{"formula": "B2 NiZn", "xc": "r2SCAN", "α_sol (flat surface) [%]": 37, "negative of the ratio of the real to the imaginary part of the permittivity at 633 nm": 0.49, "reflectance R at λ = 633 nm [%]": 61, "light transmittance τ_v of a layer of thickness 10 nm under daylight illumination [%]": 35, "ΔR between polarizations at 633 nm [points]": 0, "average interband ε_2 from 800 to 2500 nm": 19.3}
{"formula": "Li-Cd-Zn compound LiCdZn", "sg": "P3m1", "xc": "r2SCAN", "α_sol (flat surface) [%]": 27, "negative of the ratio of the real to the imaginary part of the permittivity at 300 nm": 2.24, "reflectance R at λ = 300 nm [%]": 79, "light transmittance τ_v of a layer of thickness 10 nm under daylight illumination [%]": 26, "ΔR between polarizations at 300 nm [points]": 10}
{"formula": "beta-Pd2As", "xc": "r2SCAN", "α_sol (flat surface) [%]": 41, "negative of the ratio of the real to the imaginary part of the permittivity at 800 nm": 0.00, "reflectance R at λ = 800 nm [%]": 58, "light transmittance τ_v of a layer of thickness 10 nm under daylight illumination [%]": 25, "ΔR between polarizations at 800 nm [points]": 1}
{"formula": "Sr-Ni-Au compound Sr4NiAu", "sg": "Pmc21", "xc": "r2SCAN", "α_sol (flat surface) [%]": 40, "negative of the ratio of the real to the imaginary part of the permittivity at 633 nm": 0.71, "reflectance R at λ = 633 nm [%]": 65, "light transmittance τ_v of a layer of thickness 10 nm under daylight illumination [%]": 42, "ΔR between polarizations at 633 nm [points]": 7, "principal plasma energy ratio ħω_p,mid/ħω_p,max": 0.93}